rev-vdW-DF2 run on CH₂ on Rh(111) with 7.9 preadsorbed CH₃ per nm², 1.01 nm² cell (remark: the layer rearranges into a higher form than its reference, and a lower one may exist; the search may have missed a lower arrangement of the layer) finished: shortest bond from adsorbate C to surface Rh = 2.00 Å, shortest bond from adsorbate H to surface Rh = 1.82 Å, longest C-H bond length within the adsorbate = 1.19 Å
HSE06 on r2SCAN geometries run on amorphous-phase Ga₂O₃, H atom (nearest O at 1.005 and 2.96 Å; its O has Ga at 1.89 Å (which has 4 O), Ga at 2.05 Å (5 O)) at interstitial H (charge 0; as a hydroxyl; nearest metals Ga at 2.1 Å, Ga at 2.4 Å, Ga at 2.6 Å, Ga at 2.9 Å and Ga at 3.4 Å) (remark: not checked against measurements; a learned potential made the glass; this form is never the stable one in HSE06) finished: isotropic ¹H hyperfine coupling = -10.9 MHz, principal ¹H hyperfine value (smallest in size) = -40.4 MHz, principal ¹H hyperfine value (middle in size) = -41.1 MHz, principal ¹H hyperfine value (largest in size) = 48.7 MHz
harmonic transition-state theory on rev-vdW-DF2 run on loss of a C atom from CHC* to the Al-terminated Al₃Ta(110) surface, leaving CH* + C* (remark: this method missed its lab check on barriers; the saddle has no imaginary mode on a rigid slab) finished: log10 of the forward rate constant in s⁻¹ (200 °C) = 1.2, log10 of the forward rate constant in s⁻¹ (300 °C) = 3.2, log10 of the forward rate constant in s⁻¹ (400 °C) = 4.7, log10 of the backward rate constant in s⁻¹ (300 °C, per site at unit coverages) = 9.5
RPBE//rev-vdW-DF2 run on RuH2(PF3)4 adsorbed on Ru(0001) precovered with 5.7 CO per nm², 1.59 nm² cell (remark: the same calculation in rev-vdW-DF2 missed its lab check on clean surfaces; it may split as it lands) finished: adsorption energy (negative if bound) = 1.91 eV
ωB97M-V without VV10//ωB97X-D3(BJ) run on gaseous Co(MeCp)(CO)2, name: dicarbonyl(methylcyclopentadienyl)cobalt (remark: not checked against measurements) finished: mean static electronic polarizability = 17.9 Å³
HSE06 hybrid DFT run on wurtzite ZnO in P63mc, N on O's site next to a vacancy of Zn, charge 0, spin 1/2, about C1 symmetry, nucleus: Zn with 3 O at 1.96 to 2.02 Å and 1 N at 1.99 Å, 1.99 Å from the atom with the most spin (remark: this charge is never the stable one) finished: net spin on the atom (in its Voronoi cell) = 0.009 electrons, net s spin on the atom (in its PAW sphere) = -0.003 electrons, net p spin on the atom (in its PAW sphere) = -0.001 electrons, net d spin on the atom (in its PAW sphere) = 0.011 electrons
DFT (PBEsol) run on fcc Ir(111) / 1 atomic plane of hcp Ti(0001) / fcc Ir(111) junction, listed from the bottom up, matched at 16:13:16 surface cells, strained by up to 1.8%, each crystal's close-packed rows turned from the last one's by 14° then 14°, the two leads twinned (remark: the same calculation in r2SCAN missed its lab check; an idealized interface; a layer is distorted or partly rebuilt) finished: work of adhesion (between the Ti and the upper Ir) = 6.17 J/m²
transition-state theory on optB88-vdW//r2SCAN+rVV10 run on clean (110) surface of molybdenum, reaction [C6H5N]H* + SiH2(NEt2)2 → [C6H5N]SiH2(NEt2)* + HNEt2 (SiH2(NEt2)2 = bis(diethylamino)silane) at a full inhibitor layer of aniline (bound by aniline → C6H6N* + ½ H2; 2.6 per nm²), 1.54 nm² cell, gas at 10 Pa (remark: not checked against measurements; an unconfirmed saddle; with estimated vibrations) finished: Arrhenius activation energy of the reaction from the adsorbed state (250 °C) = 1.60 eV, log10 of the rate constant of the reaction from the adsorbed state in s⁻¹ (250 °C) = -3.7, log10 of the reverse rate constant in s⁻¹ (250 °C) = 1.9, log10 of the reaction probability per collision (250 °C) = -14.9